Simulation summary

When S at the Σ9 (221)[1-10] symmetric tilt grain boundary in fcc Ir (substituting on the most compressed Ir site, one solute atom per 0.89 nm²) is calculated with DFT-r2SCAN (remark: this method missed its lab check), the segregation energy relative to a substitutional site in bulk Ir (negative = favorable segregation) is -0.21 eV.